DFT results

Formula & Symmetry & Case & Method & Remark & Result \\
\hline
gaseous Lu(OH)2 & - & name: dihydroxolutetium & ωB97M-V without VV10//ωB97X-D3(BJ) & - & molecular dipole moment 0.30 D \\
amorphous HfO2 with 6.7 OH/nm² & - & reaction C4H12NOSi* + H2O → C4H13NOSi + OH* at a full inhibitor layer of bis(dimethylamino)dimethylsilane (bound by SiMe2(NMe2)2 + H* → SiC4H12N* + C2H7N; 1.7 per nm²), 1.19 nm² periodic slab, gas held at 10 Pa & transition-state theory on optB88-vdW//r²SCAN+rVV10 & r2SCAN+rVV10 missed its lab check on layers' densities and losses; one patch of a glass that a learned potential made & log10(net TOF / s⁻¹) at 150 °C, without competing reactions -5.8; log10(net TOF / s⁻¹) at 250 °C, without competing reactions -3.3; log10(net TOF / s⁻¹) at 350 °C, without competing reactions -1.6; log10(net TOF / s⁻¹) at 450 °C, without competing reactions -0.4 \\
pristine Mo(110) & - & reaction Mo(PhEt)2 → C16H19Mo* + H* (by C-H scission; Mo(PhEt)2 = bis(ethylbenzene)molybdenum) at a full inhibitor layer of butanal (bound by butanal → C4H7O* + ½ H2; 5.9 per nm²), 1.54 nm² periodic slab, gas held at 10 Pa & transition-state theory on optB88-vdW//r²SCAN+rVV10 & not checked against measurements; an unconfirmed saddle; with estimated vibrations & Arrhenius activation energy of the surface reaction starting from the adsorbed state at 250 °C 2.85 eV; log10 of the first-order rate constant for reaction of the adsorbed species, in s⁻¹, at 250 °C -15.0; base-10 logarithm of the reverse rate coefficient in s⁻¹ at 250 °C 7.7; log10 γ (γ = reaction probability per collision) at 250 °C -26.2 \\
gas-phase DI channel e⁻ + FeO(OH)2 → 2e⁻ + Fe(OH)2⁺ + O & - & - & CCSD(T)//ωB97X-D3(BJ) & not checked against measurements; some of this molecule's thresholds have a large triples correction & Eth (thermochemical, 0 K) 11.99 eV \\
adsorbed Al(N(CH3)2)(CH3) on the mixed Al–Sc-terminated (111) facet of Al3Sc & - & - & rev-vdW-DF2 & - & shortest Al-Al bond length at the adsorbate/surface interface 2.66 Å; d(Al_ads–Sc_surf), shortest 2.87 Å; d(N_ads–Sc_surf), shortest 2.32 Å; internal Al-C bond length of the adsorbate 1.97 Å; internal Al-N bond length of the adsorbate 1.92 Å; internal C-N bond length of the adsorbate 1.48 Å \\
HfZrO4 & Pc & Sr on Hf's site, an ordered alloy, in its lowest form at each charge & DD-r²SCAN & not checked against measurements & relaxation volume for q = -2, EF at the VBM 15.0 Å³; trace of the relaxation volume tensor for q = -2, EF at the CBM 10.7 Å³; biaxial strain coefficient of the formation energy ((001) plane, tensile strain positive) in charge state -2, Fermi energy at the valence-band maximum -266 meV/%; formation energy change per unit tensile strain under [100] uniaxial stress, q = -2, EF at the valence band maximum -33 meV/% \\
a-Ta2O5 & - & reaction Ta-O + NH3 → Ta-NH2 + H-O of one molecule with one Ta-O bond, in the pre-reaction complex at one representative 2.13 Å Ta–O bond, attacked Ta coordinated by 6 O, leaving O by 3 Ta at 98° and 147° to that bond & r²SCAN+rVV10 & a learned potential made the glass & distance between the attacked Ta and the leaving O 2.13 Å; d(Ta–N) between the attacked atom and the N from the molecule 2.12 Å; interatomic distance between the reacting molecule's N and the migrating H 1.03 Å; O(leaving)–H(transferred) distance 3.15 Å \\
clean alpha-Al2O3 (0001) & - & ordered monolayer of the phosphonic acid C11H25O4P (R-PO(OH)2 → RPO3H* + H*, R = 11-hydroxyundecyl, H* on a surface anion), surface density 2.56 molecules per nm², 1 in each cell & rev-vdW-DF2 & this kind of calculation missed its lab check; such changes were mostly too negative; protons moved, so the layer isn't quite the equation's product; includes a rearrangement of the surface & surface-dipole contribution to the work function change on coating (vacuum-level step, no band bending) -0.78 eV \\
β-Si3N4(0001) with 6.0 NH2 and 6.0 NH per nm² & - & reaction N-H* + SiMe3Cl → N-SiMe3* + HCl (first ligand exchange), 1.50 nm² cell & transition-state theory on rev-vdW-DF2//r²SCAN+rVV10 & r2SCAN+rVV10 missed its lab check on barriers & decadic logarithm of the rate per available site in 1/s, from the gas phase over the barrier, at 1 Torr and 100 °C -8.9; decadic logarithm of the rate per available site in 1/s, from the gas phase over the barrier, at 1 Torr and 200 °C -7.2; decadic logarithm of the rate per available site in 1/s, from the gas phase over the barrier, at 1 Torr and 300 °C -6.0; decadic logarithm of the rate per available site in 1/s, from the gas phase over the barrier, at 1 Torr and 400 °C -5.2; log10 of the rate constant in s⁻¹ from the adsorbed state at 100 °C -1.9; log10 of the rate constant in s⁻¹ from the adsorbed state at 200 °C 0.8 \\
unimolecular dissociation pathway As(CF3)3⁻ → CF3⁻ + As(CF3)2 in vacuum & - & - & ωB97M-V//ωB97X-D3(BJ) & not checked against measurements & reaction energy for dissociation at 0 K 1.70 eV \\
Si2Cl6(ads) on TiN(111) with oxygen termination (1 ML, next nitrogen sites) and an H:O ratio of 1:3 in the terminating layer, H being bound to O & - & adsorbed without dissociation, 1.08/nm² & rev-vdW-DF2 & not checked against measurements; an idealized termination & Ead (negative values indicate attraction to the surface) -0.61 eV \\
amorphous SiO2 with 4.1 OH/nm² & - & bis(ethylbenzene)molybdenum adsorbed on a full inhibitor layer of acetic acid (bound by AcOH + OH* → C2H3O2* + H2O; 3.4 per nm²), less one molecule per cell,, 1.45 nm² periodic slab, gas held at 10 Pa & transition-state theory on r²SCAN+rVV10 & not checked against measurements; a structure isn't fully relaxed; one patch of a glass that a learned potential made; the slab has a lower form; with estimated vibrations & base-10 logarithm of the equilibrium fractional coverage of the intact adsorbate at 250 °C, without reactions -8.9 \\
NiSi2 & Fm-3m & free-standing wire, 0.63 nm across and running along [110],, 9-atom Ni3Si6 repeat unit & r²SCAN & - & g(EF), electronic density of states per atom at the Fermi level 0.321 states/(eV atom) \\
bare Si(001) slab with the (2×1) reconstruction & - & band of the symmetric Si-H stretch of SiH3 bonded to Sn (one mode per cell) at the reacting site after the step SiH4(g) → SiH3* + H* (at the two atoms of one dimer (bare Si and bare Sn)), cell area 2.4 nm² & rev-vdW-DF2 & not checked against measurements; the product may have lower forms & infrared band strength per cell for out-of-plane polarisation 6.7 km/mol \\
free pair of neutral carbon and cadmium atoms & - & lowest-lying state found, measured from the free-atom dissociation limit & scalar-relativistic r²SCAN & not checked against measurements & pair potential V(r) at r = 1 Å 44.86 eV; pair potential V(r) at r = 1.1 Å 28.63 eV; pair potential V(r) at r = 1.2 Å 18.20 eV; pair potential V(r) at r = 1.3 Å 11.33 eV; pair potential V(r) at r = 1.4 Å 6.757 eV; pair potential V(r) at r = 1.5 Å 3.721 eV \\
SiO2/Al0.25Ga0.75N stack with interfaces on the polar Al0.25Ga0.75N faces & - & O atom (bonded to 1 Si at 1.64 Å and 2 Ga at 1.96 to 2.25 Å; 0.7 Å into the amorphous SiO2 from the interface at the metal face (0001) of Al0.25Ga0.75N) in a stack & r²SCAN ΔSCF on HSE06 geometries & atoms' shifts narrowly missed their lab check; one small model of the interface & O 1s core-level shift with respect to the mean binding energy in the a-SiO2 interior -0.87 eV \\
gallium zinc oxide (amorphous, 1 Ga per 1 Zn) & - & O atom (bonded to 2 Ga and 1 Zn; 2.57 Å from the defect) at an O vacancy holding one H (charge -1; as H on metal; the missing O was bonded to 2 Ga and 2 Zn; nearest metals Ga at 1.3 Å, Zn at 1.8 Å, Zn at 2.1 Å, Zn at 3.2 Å and Zn at 3.4 Å) & LAK on r²SCAN geometries & such values missed their lab check; a learned potential made the glass; metals trap two of the electrons, and in HSE06 such forms are almost never as stable as charge +1 & electric quadrupole coupling constant C_Q of the O-17 nucleus 4.13 MHz \\
amorphous InGaZnO4 & - & O atom (of a hydroxyl; neighbours Ga at 1.92 Å (which has 5 O), Zn at 1.98 Å (5 O); H at 0.983 Å; 0.98 Å from the defect) at interstitial H (charge -1; as a hydroxyl; nearest metals Ga at 2.4 Å, Ga at 2.4 Å, Zn at 2.6 Å, Zn at 3.1 Å and Zn at 3.1 Å) & r²SCAN & not checked against measurements; a learned potential made the glass; metals trap two of the electrons, and in HSE06 such forms are almost never as stable as charge +1; includes a lasting rearrangement of the glass; without the cell's charged background, about 0.2 eV higher per unit of positive charge; with the core hole its sign may differ & initial-state O 1s core-level binding energy shift relative to the O average in the defect-free film -0.29 eV; initial-state contribution to the O 1s binding energy shift, referenced to the same atom with no defect present -0.07 eV \\
ceria (CeO2) & Fm-3m & interstitial Li & r²SCAN & this charge state isn't settled & r_min(Li–O), charge state q = 0 2.30 Å \\
aqueous conversion of [Y(OH)2(H2O)5]⁺ (capped octahedral, singlet) to [Y(OH)2(H2O)4]⁺ (octahedral, singlet) & - & water in the balanced reaction taken as liquid & PBE0-D3(BJ)/SMD//B3LYP-D4 with no outer waters & not checked against measurements & standard Gibbs energy difference (products − reactants) at 25 °C -0.3 kJ/mol \\
[Cu(NO2)(H2O)5]+ in aqueous media & - & octahedral, doublet, ligand bound by 1 N; ligand, in any protonation state: nitrite & B3LYP-D4/C-PCM with 12 explicit outer waters & - & average distance from copper to the nitrogen donor atoms of the ligand 2.065 Å; mean Cu–O(H2O) bond length 2.195 Å; number of solute–outer water hydrogen bonds with the solute as donor 8; nHB accepted from outer-shell waters 5 \\
gas-phase reaction MoCl5 + SiH3NHSiH3 → Mo(N(SiH3)2)Cl4 + HCl & - & second reactant: a molecular model of an imide bridge; surface modeled: silicon nitride & PW6B95-D3(BJ)//ωB97X-D3(BJ) & not checked against measurements & ΔHr(T = 298 K) -25.9 kJ/mol \\
Si in place of one Ti atom 4.2 Å below the Si-terminated C49-TiSi2(021) surface & - & axes a < c < b & rev-vdW-DF2 & the real surface would probably be partly covered by its own adatoms & perpendicular height of silicon measured from the outermost atoms of the clean surface -3.80 Å; Si displacement from the ideal lattice site 0.55 Å; distance from the Si atom to its nearest Si neighbor 2.39 Å; Bader charge of the silicon atom 0.09 e; max. host atom displacement 0.18 Å \\
gas-phase reaction Ni(CO)3(PMe3) → Ni(CO)3 + PMe3 & - & - & r²SCAN-D4//PBE0-D3(BJ) & this method missed its lab check & bond dissociation energy at 298 K (as an enthalpy) 159.0 kJ/mol \\